Calculated properties

orthorhombic Ta2Nb2AsSb3 (Pmm2) | hybrid DFT (HSE06) | enthalpy of formation -0.31 eV/atom
HgBr3 (C2) | DFT-PBEsol | enthalpy of formation -0.49 eV/atom
tetragonal KNaTiWN4 (I-4) | DFT (LDA) (remark: doubtful: it includes the strain energy of another functional's geometry) | enthalpy of formation -1.01 eV/atom
orthorhombic Ti3Zn2NiInAl2 (Amm2) | DFT-PBEsol | enthalpy of formation -0.34 eV/atom
rhombohedral KLuTe2 (R-3m) | hybrid DFT (HSE06) (remark: doubtful: it includes the strain energy of another functional's geometry) | enthalpy of formation -1.55 eV/atom
α-cristobalite GeO2 (P41212) | r2SCAN+rVV10 | enthalpy of formation -1.78 eV/atom; vs measured: GeO2 (phase not stated): formation enthalpy -580 kJ/mol (298 K)
rhombohedral Sn4Se3Te (R-3m) | hybrid DFT (HSE06) | enthalpy of formation -0.36 eV/atom
hexagonal Nb4ZnSnC2 (P-6m2) | SevenNet-0 (machine-learned potential) | enthalpy of formation -0.44 eV/atom